Computed values

Task: estimate the PET-MAD-S 1.6 (machine-learned potential) result for Cs4Na4Tl4Bi3Sb [R3m].
Answer: single-crystal elastic constant C44 8.10 GPa, maximum zone-centre vibrational frequency of the computational cell 193.2 1/cm, ΔH_mix relative to CsNaTlBi (R3m) and CsNaTlSb (R3m) -0.042 meV per atom, ν (Hill average) 0.279, longitudinal sound speed in the polycrystalline material 2.037 km s⁻¹ and vt (polycrystal) 1.128 km s⁻¹

Task: estimate the GGA-PBEsol result for the (110) surface of GaCoFeCr [F-43m] (d_slab = 8.0 Å) (remark: doubtful).
Answer: density of states within about 0.2 eV of the Fermi energy 1.147 states/eV per atom, spin polarisation in the vicinity of the Fermi level 49.65 % and maximum local spin moment 2.082 Bohr magnetons